Calculations on Ge–Si bond cleavage in Ge(SiH$_{3}$)(OH)F-SiH$_{3}$ (a cluster model of SiGe) by F⁻ in aqueous solution (with 3 extra explicit water molecules and 1 M etchant, via an associative route) with PBE0-D3(BJ)/SMD//B3LYP-D4 (remark: this method missed its lab check; B3LYP-D4 and ωB97M-V disagree, so the saddle may be misplaced; ωB97M-V's barriers for Ge and SiGe are far above those from measured etch rates) yield a largest free energy barrier at 25 °C measured from the reactants or any preceding minimum of 134.6 kJ/mol and a log10 k (Eyring, per bond, k in s⁻¹, 25 °C, 1 M etchant) of -10.8.

With PBEsol on r2SCAN geometries, we obtain for vacancy-mediated osmium diffusion in cubic RuTi in Pm$\bar{3}$m (substitutional on the Ti site, paired with a Ti vacancy, chemical potentials limited by the elemental phases or spontaneous vacancy formation, competing compounds neglected) (remark: the same calculation in r2SCAN missed its lab check; may not be converged with the cell's size; an upper bound; diffusion in real samples may be far faster) a Ru-rich activation energy for diffusion via equilibrium vacancies of 4.95 eV and a Ti-rich activation energy for diffusion via equilibrium vacancies of 6.46 eV.

With r2SCAN+rVV10, we obtain for the etch step (*O)3SiF + H2O(g) → (*O)2SiF(OH) + *OH (H2O breaking the Si-O back bond; once the site has reacted with 1 HF) on bare α-quartz SiO$_{2}$(0001) closed by siloxane bridges (simulation box with 1.44 nm² in-plane area) (remark: one edge is a state of the slab's back) a calculated E$_{gap}$ (thin slab, incl. surface states, before reaction) of 6.24 eV, a calculated thin-slab band gap including surface states at the transition state of 6.08 eV and a calculated HOMO–LUMO gap of the thin slab with the reaction products adsorbed, including surface states of 5.94 eV.

Calculations on copper interstitial close to the amorphous SiO$_{2}$/amorphous InGaZnO$_{4}$ interface (site in a-InGaZnO$_{4}$ at 0.2 Å from interface no. 2, coordinated by 4 O in the +3 state and by 2 O in the +1 state) with HISS (remark: one site in one model; one charge is only metastable; the glass itself may hold the carrier; not converged with the cell's size) yield a (+3/+2) charge transition level above the a-InGaZnO$_{4}$ VBM of -0.17 eV.

With DFT (r2SCAN), we obtain for carbon substituting for oxygen in hexagonal La$_{2}$O$_{3}$ in P$\bar{3}$m1 (total magnetization (μB): 1 for q = +3, 2 for q = +2, metastable minimum for q = +2) (remark: one charge is never the lowest (negative U); from an extrapolated curve; such values missed their lab check) a relaxation energy in charge state +2, from the equilibrium geometry of charge state +3 of 1.00 eV and a Huang–Rhys factor for lattice relaxation after the charge-state change +3 → +2, evaluated in charge state +2 of 44.

Calculations on wurtzite ZnS containing 8.33 at.% cadmium relative to total cations (0 GPa, Zn$_{44}$Cd$_{4}$S$_{48}$ quasirandom supercell, single configuration) with r2SCAN+rVV10 yield an average Born dynamical charge of Zn transverse to the c axis of 1.93 e, a mean Z*$_{∥}$(Zn), parallel to c of 2.03 e, an average Born dynamical charge of Cd transverse to the c axis of 2.03 e, a mean Z*$_{∥}$(Cd), parallel to c of 2.13 e, an average Born dynamical charge of S transverse to the c axis of -1.94 e and a mean Z*$_{∥}$(S), parallel to c of -2.04 e.

Calculations on an ordered monolayer of the carboxylic acid C12H24O3 (R-COOH → RCOO* + ½ H2, R = 11-hydroxyundecyl) on bare Ta(110) (3.72 molecules per nm², 2 per cell) with rev-vdW-DF2 (remark: this kind of calculation missed its lab check; such tilts were far too large; a carboxylate has bent over, and binds through its carbon too) yield an average cant angle of the tails, measured from the surface normal of 50.5 °.

With hybrid DFT (HSE06), we obtain for nitrogen substituting for oxygen adjacent to yttrium substituting for zirconium in ordered Hf$_{0.5}$Zr$_{0.5}$O$_{2}$ in Pc (atomically ordered alloy, global-minimum geometry for each charge state q) (remark: the supercell may bias an open shell's anisotropy; not checked against measurements) a defect level E(+2/+1) − E$_{v}$, hydrostatic strain with ΔV/V₀ = -1.5% of 1.838 eV, a defect level E(+2/+1) − E$_{v}$, hydrostatic strain with ΔV/V₀ = +1.5% of 1.857 eV, an ε(+2/+1) − E$_{VBM}$ at -2% biaxial (001) strain of 1.760 eV, an ε(+2/+1) − E$_{VBM}$ at +2% biaxial (001) strain of 1.973 eV, a Fermi level above E$_{V}$ at which the stable charge state changes between +2 and +1, at -1% strain under uniaxial stress along [100] of 1.810 eV and a Fermi level above E$_{V}$ at which the stable charge state changes between +2 and +1, at +1% strain under uniaxial stress along [100] of 1.879 eV.

With DFT (r2SCAN), we obtain for carbon substituting for aluminum in wurtzite AlN in P6$_{3}$mc (total magnetization (μB): 0 for q = -1, 1 for q = -2, metastable minimum for q = -1) (remark: it has rearranged away from the named sites; one charge is never the lowest (negative U); other motions may carry the capture; one vibration describes it poorly; from an extrapolated curve; such barriers missed their lab check, and real ones can be far lower) a Marcus-theory energy barrier to hole capture, initial charge -2 of 0.81 eV.

Calculations on a single Mo adatom on monolayer 1T-SnS2 (unreacted with the surface) with rev-vdW-DF2 (remark: the same calculation in r2SCAN+rVV10 missed its lab check) yield an energy released on adsorbing a free atom from vacuum (positive if exothermic) of 5.65 eV.

With r2SCAN+rVV10//rev-vdW-DF2, we obtain for bond scission SiHCl$_{3}$* → SiHCl$_{2}$* + Cl* on Ru/Si-terminated CsCl-structure RuSi(110) bearing 16.5 Ru per nm² (slab area 0.97 × 10⁻¹⁴ cm² per cell) (remark: the same calculation in rev-vdW-DF2 missed its lab check on clean surfaces' barriers; the program warned about an electronic state; the saddle is mainly another motion than the bond's breaking; the clean surface's value is doubtful; further bonds break past the saddle) an E$_{TS}$(covered) − E$_{TS}$(clean), both relative to the gas phase of -1.20 eV.

Calculations on N$_{2}$H$_{4}$(ads) → NH$_{2}$NH(ads) + H(ads) on Mo(321) at a CH$_{2}$CHCH$_{2}$ precoverage of 2.7 nm⁻² (slab area 1.11 × 10⁻¹⁴ cm² per cell) with rev-vdW-DF2 (remark: this method missed its lab check on clean surfaces' barriers; any barrier to entering the layer is left out) yield an apparent activation energy relative to the gas-phase reactant of -0.95 eV.